Calculated properties

[PBEsol] SrCaHg2Sn2 [P3m1] (remark: without LO-TO splitting): ω_max(Γ) = 173 cm⁻¹
[rev-vdW-DF2] W2Al2SO7 [Imm2]: computed bandgap = 0.00 eV